Simulation summary

compound; system; theory; remark; result
Sc in place of one Si atom in the top plane of the Mo/Si-terminated tetragonal MoSi2(110) surface; -; rev-vdW-DF2; -; "signed vertical distance of Sc above the clean slab's top atoms 0.66 Å; off-center displacement of Sc 0.66 Å; Sc–Si nearest-neighbour distance 2.66 Å; Sc–Mo nearest-neighbour distance 2.79 Å; net charge on scandium (Bader partitioning) 1.30 e; maximum atomic displacement d_max in the host 0.10 Å"
monoclinic ZrO2(-111) hydroxylated to 4.5 bridging OH/nm²; reaction O-H* + MgCp2 → O-Mg(C5H5)* + CpH (first ligand exchange), in-plane supercell area of 1.33 nm²; HSE06-D3(BJ)//r²SCAN+rVV10; "r2SCAN+rVV10 missed its lab check on barriers; a higher saddle may lie on the way"; "ΔETS (vs. separated reactants) -1.25 eV; ΔE‡_rev (adsorbed products → TS) 0.42 eV"
amorphous oxide with a metal composition of In:Ga:Zn = 10:1:1; "O atom (bonded to 2 In and 1 Zn; 3.60 Å from the defect) at an O vacancy holding one H (charge +1; as H on metal; the missing O was bonded to 2 In and 1 Ga; nearest metals In at 1.8 Å, In at 2.2 Å, Ga at 2.8 Å, In at 3.2 Å and In at 3.6 Å)"; LAK on r²SCAN geometries; "such values missed their lab check; a learned potential made the glass"; oxygen-17 quadrupolar coupling C_Q 3.90 MHz
hydroxylated monoclinic HfO2 (-111) facet with 2.3 terminal OH and 2.3 μ-OH groups per nm²; "surface O atom (bonded to H and Hf, and to S of the adsorbate; accepting an H bond from O; 0.1 Å above the adsorbate-free surface's top heavy atom) beside intact adsorbed SF4, adsorbed at an areal density of 0.76/nm²"; r²SCAN ΔSCF on r²SCAN+rVV10 geometries; "its lab check passed, but had no case like this; partly dissociated, with a bond stretched by over 18%; at best metastable, as a reacted form is lower"; "O 1s BE (vs. E_vac of the adsorbate-free surface, one-point calibration to experiment) 537.22 eV; O 1s BE shift from the substrate signal 2.02 eV; initial-state contribution to the substrate-referenced oxygen 1s binding-energy shift 1.26 eV; O 1s final-state shift vs. the substrate line 0.76 eV"
sp²-bonded amorphous BN; reaction B-N + H2S → B-SH + H-N of one molecule with one B-N bond, at one 1.48 Å bond selected for low transition-state and product energies, attacked B coordinated by 3 N, leaving N by 3 B, B–N–B angles of 102° and 143° to the breaking bond; rev-vdW-DF2 on r²SCAN+rVV10 geometries; "barely checked against measurements; the glass is a bond-switching model; probably about 0.2 eV too low, to judge by coupled cluster on molecules; the highest of 2 saddles"; "ETS (vs. free gas + empty glass) -0.10 eV; reaction barrier measured from the molecule's most stable state beside the bond 0.43 eV"
Si-H bond scission in Si(OSiH3)(SiH3)2-H by OH⁻ with N(CH3)4⁺ in aqueous solution (model of silicon's native oxide); 1 M pre-complexed etchant, +3 explicit H2O, associative route; ωB97M-V/SMD//B3LYP-D4; "this method missed its lab check; the change with temperature is unreliable; rough, as its top isn't a saddle"; "Gibbs free energy barrier at 80 °C (largest rise from the reactants or any preceding minimum) 44.9 kJ mol⁻¹; log10 of the reaction rate per bond in 1/s from the Eyring equation at 80 °C with the preassociated etchant complex at 1 M 6.2"
the reaction Hf(N(CH3)2)3(NH3)(Cp)* → Hf(N(CH3)2)3(Cp)* + NH3* on Hf/N-terminated HfN(100); -; rev-vdW-DF2; -; "length of the breaking Hf-N bond in the transition state 2.71 Å; TS imaginary mode frequency with a frozen slab (absolute value) 60 cm-1; Bader charge on the adsorbate in the transition state (net) -0.83 e; zero-point vibrational energy correction to the forward reaction barrier -0.05 eV"
MgO (magnesium monoxide); Rh_Mg, μ_tot(q = 0) = 1 μB, μ_tot(q = -1) = 2 μB; r2SCAN meta-GGA; "from an extrapolated curve; such barriers missed their lab check, and real ones can be far lower"; classical hole capture barrier at charge -1 from the configuration coordinate diagram 1.11 eV